Computed values

## NiInCu2 (I-4m2, #119), at the lattice parameters of NiAgCu2
r2SCAN results
product of resistivity and electron mean free path, averaged over directions: 7.682 10⁻¹⁶ Ω m²
product of resistivity and electron mean free path in the ab plane: 8.236 10⁻¹⁶ Ω m²
bulk resistivity × MFP, c direction: 6.772 10⁻¹⁶ Ω m²

## Y2Cl2I3Br (P1, #1)
HSE06+D3(BJ) results
mean atomic volume: 36.4 Å³/atom

## Li3TaSe2Te2 (Cmm2, #35), +1.5% [010] uniaxial strain
DD-r2SCANH results
computed bandgap energy: 3.79 eV

## MoRh2 (Cmcm, #63)
PBEsol results
minimum optical phonon frequency ω_min at the Γ point (imaginary modes negative): 119.0 cm-1

## Ca2Au3Si (R-3m), on the lattice of Ca2Pd3Si
HSE06 results
D(E) averaged from about 0.2 eV below to about 0.2 eV above EF: 0.326 states/eV per atom

## CaIn2Te4 (I-4, #82)
PBEsol results
computed bandgap energy: 1.10 eV

## L12 Pd3Au
PBEsol+DMFT results
maximum long-time d-shell magnetic moment in the paramagnetic phase: 0.109 μB
largest equal-time local magnetic moment of any d shell: 0.698 μB
quasiparticle mass enhancement 1/Z: 1.206

## TiZrCGe (P-6m2)
MACE-MPA-0 (machine-learned potential) results
C44: 93.46 GPa
Hill-averaged Poisson ratio: 0.273
polycrystalline longitudinal elastic wave velocity vl: 6.355 km/s
polycrystalline transverse sound velocity: 3.549 km/s
Debye temperature ΘD from the average sound velocity: 477.6 K

## W2TaMo3 (P4mm)
EAM (force field) results
mean atomic volume: 16.1 Å³/atom

## ZnInAlS4 (I-4, #82), -3% isotropic strain within the (100) plane
PET-OMat-S (machine-learned potential) results
E_strain: 8.501 meV atom⁻¹
average in-plane stress (tensile positive): -2.018 GPa

## Al8P4As3Sb (P3m1, #156)
AM05 results
mean atomic volume: 22.4 Å³/atom

## HfTi3Si2C6 (P3m1, #156), -0.75% isotropic strain within the (0001) plane
LDA results
mean atomic volume: 12.1 Å³/atom

## Ru2PtAg (Pmmm, #47)
r2SCAN-L results
computed bandgap energy: 0.00 eV

## CaMnS2O8 (C2/m, #12)
MACE-MPA-0 (machine-learned potential) results
K0: 57 GPa

## CsHTe3 (P21, #4)
PBEsol results
remark: doubtful
ε∞ (isotropic average): 8.246
long-wavelength refractive index n∞ averaged over polarisation directions: 2.872

## ScAuAg (I4mm, #107)
LDA results
D(E) averaged from about 0.2 eV below to about 0.2 eV above EF: 0.362 states/eV per atom
average band velocity magnitude at EF: 5.486 10⁵ m/s